Calculated properties

Compound; Symmetry; Functional; Colour CIELAB (L*); Colour CIELAB (a*); Colour CIELAB (b*); Colour CIELAB (C*)
tetragonal Pd8Au2As; P4/mmm; r²SCAN; 82; -1; 4; 4